Within PBEsol, Zr2CO (R3m) is found to have a ρ_0λ averaged over transport directions of 32.68 10⁻¹⁶ Ω m², a basal-plane ρλ of 27.58 10⁻¹⁶ Ω m², a product of resistivity and electron mean free path along the c direction of 51.86 10⁻¹⁶ Ω m², a Voigt-Reuss-Hill Poisson ratio ν_VRH of 0.260, an aggregate compressional wave velocity V_P of 7.289 km/s and a shear sound speed (polycrystalline) of 4.149 km/s.
Within PBEsol, LaScCu2 (P4/mmm) is found to have a ρ_0λ averaged over transport directions of 9.722 10⁻¹⁶ Ω m², a basal-plane ρλ of 8.706 10⁻¹⁶ Ω m², a product of resistivity and electron mean free path along the c direction of 12.68 10⁻¹⁶ Ω m², a Voigt-Reuss-Hill Poisson ratio ν_VRH of 0.317, an aggregate compressional wave velocity V_P of 4.198 km/s and a shear sound speed (polycrystalline) of 2.173 km/s.
TiZrSb (I4mm) was studied in PBEsol, where its ρ_0λ averaged over transport directions equals 13.37 10⁻¹⁶ Ω m², its basal-plane ρλ equals 17.40 10⁻¹⁶ Ω m², its product of resistivity and electron mean free path along the c direction equals 9.128 10⁻¹⁶ Ω m², its Voigt-Reuss-Hill Poisson ratio ν_VRH equals 0.277, its aggregate compressional wave velocity V_P equals 5.295 km/s and its shear sound speed (polycrystalline) equals 2.941 km/s.
Within PBEsol, Sc2SnTe (R3m) is found to have a ρ_0λ averaged over transport directions of 29.39 10⁻¹⁶ Ω m², a basal-plane ρλ of 27.85 10⁻¹⁶ Ω m², a product of resistivity and electron mean free path along the c direction of 33.02 10⁻¹⁶ Ω m², a Voigt-Reuss-Hill Poisson ratio ν_VRH of 0.353, an aggregate compressional wave velocity V_P of 3.993 km/s and a shear sound speed (polycrystalline) of 1.900 km/s.
CaRhZn2 (R3m) was studied in PBEsol, where its ρ_0λ averaged over transport directions equals 14.08 10⁻¹⁶ Ω m², its basal-plane ρλ equals 11.69 10⁻¹⁶ Ω m², its product of resistivity and electron mean free path along the c direction equals 23.79 10⁻¹⁶ Ω m², its Voigt-Reuss-Hill Poisson ratio ν_VRH equals 0.330, its aggregate compressional wave velocity V_P equals 4.067 km/s and its shear sound speed (polycrystalline) equals 2.050 km/s.
Within PBEsol, Mg2ZrLi (P4/mmm) is found to have a ρ_0λ averaged over transport directions of 11.65 10⁻¹⁶ Ω m², a basal-plane ρλ of 9.610 10⁻¹⁶ Ω m², a product of resistivity and electron mean free path along the c direction of 20.26 10⁻¹⁶ Ω m², a Voigt-Reuss-Hill Poisson ratio ν_VRH of 0.267, an aggregate compressional wave velocity V_P of 4.745 km/s and a shear sound speed (polycrystalline) of 2.675 km/s.
Within PBEsol, MoRu2Ni (P-6m2) is found to have a ρ_0λ averaged over transport directions of 5.704 10⁻¹⁶ Ω m², a basal-plane ρλ of 5.430 10⁻¹⁶ Ω m², a product of resistivity and electron mean free path along the c direction of 6.345 10⁻¹⁶ Ω m², a Voigt-Reuss-Hill Poisson ratio ν_VRH of 0.315, an aggregate compressional wave velocity V_P of 6.313 km/s and a shear sound speed (polycrystalline) of 3.281 km/s.
Within PBEsol, MgScNi (I4mm) is found to have a ρ_0λ averaged over transport directions of 12.16 10⁻¹⁶ Ω m², a basal-plane ρλ of 14.03 10⁻¹⁶ Ω m², a product of resistivity and electron mean free path along the c direction of 9.591 10⁻¹⁶ Ω m², a Voigt-Reuss-Hill Poisson ratio ν_VRH of 0.272, an aggregate compressional wave velocity V_P of 5.320 km/s and a shear sound speed (polycrystalline) of 2.978 km/s.
BaAgSn (P-6m2) was studied in PBEsol, where its ρ_0λ averaged over transport directions equals 24.26 10⁻¹⁶ Ω m², its basal-plane ρλ equals 43.84 10⁻¹⁶ Ω m², its product of resistivity and electron mean free path along the c direction equals 12.82 10⁻¹⁶ Ω m², its Voigt-Reuss-Hill Poisson ratio ν_VRH equals 0.275, its aggregate compressional wave velocity V_P equals 3.049 km/s and its shear sound speed (polycrystalline) equals 1.698 km/s.
Within PBEsol, ScZr2Si (I-4m2) is found to have a ρ_0λ averaged over transport directions of 14.10 10⁻¹⁶ Ω m², a basal-plane ρλ of 12.27 10⁻¹⁶ Ω m², a product of resistivity and electron mean free path along the c direction of 20.12 10⁻¹⁶ Ω m² and a Voigt-Reuss-Hill Poisson ratio ν_VRH of 0.330.
Within PBEsol, ScAgGa (P-6m2) is found to have a ρ_0λ averaged over transport directions of 10.02 10⁻¹⁶ Ω m², a basal-plane ρλ of 15.10 10⁻¹⁶ Ω m², a product of resistivity and electron mean free path along the c direction of 5.987 10⁻¹⁶ Ω m², a Voigt-Reuss-Hill Poisson ratio ν_VRH of 0.275, an aggregate compressional wave velocity V_P of 4.886 km/s and a shear sound speed (polycrystalline) of 2.724 km/s.
Mo2RuNi (P4/mmm) was studied in PBEsol, where its ρ_0λ averaged over transport directions equals 7.224 10⁻¹⁶ Ω m², its basal-plane ρλ equals 7.387 10⁻¹⁶ Ω m², its product of resistivity and electron mean free path along the c direction equals 6.920 10⁻¹⁶ Ω m², its Voigt-Reuss-Hill Poisson ratio ν_VRH equals 0.299, its aggregate compressional wave velocity V_P equals 6.541 km/s and its shear sound speed (polycrystalline) equals 3.501 km/s.
MgIrZn (I4mm) was studied in PBEsol, where its ρ_0λ averaged over transport directions equals 14.23 10⁻¹⁶ Ω m², its basal-plane ρλ equals 15.76 10⁻¹⁶ Ω m², its product of resistivity and electron mean free path along the c direction equals 11.91 10⁻¹⁶ Ω m², its Voigt-Reuss-Hill Poisson ratio ν_VRH equals 0.268, its aggregate compressional wave velocity V_P equals 4.374 km/s and its shear sound speed (polycrystalline) equals 2.463 km/s.
Within PBEsol, NbPt2Ni (I-4m2) is found to have a ρ_0λ averaged over transport directions of 12.62 10⁻¹⁶ Ω m², a basal-plane ρλ of 12.07 10⁻¹⁶ Ω m², a product of resistivity and electron mean free path along the c direction of 13.88 10⁻¹⁶ Ω m², a Voigt-Reuss-Hill Poisson ratio ν_VRH of 0.326, an aggregate compressional wave velocity V_P of 5.078 km/s and a shear sound speed (polycrystalline) of 2.579 km/s.
Within PBEsol, Pt3Cd (P-6m2) is found to have a ρ_0λ averaged over transport directions of 6.612 10⁻¹⁶ Ω m², a basal-plane ρλ of 5.588 10⁻¹⁶ Ω m², a product of resistivity and electron mean free path along the c direction of 10.44 10⁻¹⁶ Ω m², a Voigt-Reuss-Hill Poisson ratio ν_VRH of 0.375, an aggregate compressional wave velocity V_P of 4.085 km/s and a shear sound speed (polycrystalline) of 1.825 km/s.
Within PBEsol, Lu2Ga (I4/mmm) is found to have a ρ_0λ averaged over transport directions of 18.05 10⁻¹⁶ Ω m², a basal-plane ρλ of 14.27 10⁻¹⁶ Ω m², a product of resistivity and electron mean free path along the c direction of 38.43 10⁻¹⁶ Ω m², a Voigt-Reuss-Hill Poisson ratio ν_VRH of 0.219, an aggregate compressional wave velocity V_P of 3.527 km/s and a shear sound speed (polycrystalline) of 2.115 km/s.